Mg3PdAu5Zn3 intermetallic [No. 44] / SevenNet-0 (machine-learned potential) (remark: doubtful: it relaxed to a cell whose proportions differ from the given one's by over 8%) / B_0 96 GPa
ZrTi2Nb6 intermetallic [No. 12] / PET-MAD-S 1.6 (machine-learned potential) / B_0 114 GPa
Zr2HfS3Te3 [No. 1] / rVV10 / B_0 31 GPa
Y3RhIn2Al3 [P-62m] / DFT-PBEsol / B_0 86 GPa
MnRhNiGa intermetallic [No. 216] / MACE-MPA-0 (machine-learned potential) (remark: doubtful: the cell is unstable against strain in DFT) / B_0 170 GPa
ordered In0.625Ga0.375Se [No. 6] / rVV10 / B_0 29 GPa
ordered Cd0.5Hg0.5S0.5Se0.5 [No. 156] / DFT-PBEsol / B_0 56 GPa
La2Ir2Cu intermetallic [No. 71] / DFT-PBEsol / B_0 119 GPa
Zr2WSi2 (zirconium tungsten silicide) [No. 127] / PET-OMAD-S (machine-learned potential) / B_0 163 GPa
FeCoNi2Pt4 intermetallic [No. 139] / DFT-r2SCAN / B_0 230 GPa
TaSr2NO3 [No. 63] / SevenNet-0 (machine-learned potential) / B_0 112 GPa
Zr4Ti2NbN7 [R-3m] / DFT-PBEsol / B_0 282 GPa
NbNi4Al5 intermetallic [No. 123] / MACE-MPA-0 (machine-learned potential) / B_0 172 GPa
LiIn2BiSeS [Imm2] / DFT-r2SCAN / B_0 35 GPa
MgPb3S4 (magnesium lead sulfide) [No. 166] / PET-OMAD-S (machine-learned potential) / B_0 58 GPa
ordered Cd0.6Zn0.4S0.6Te0.4 [No. 119] / PET-OMat-S+D3(BJ) (machine-learned potential) / B_0 54 GPa